With revPBE+D3, we obtain for rutile ZnF2 [P42/mnm] (remark: the highest of several in any direction) a wavenumber of the LO mode at the zone centre of 477 cm⁻¹.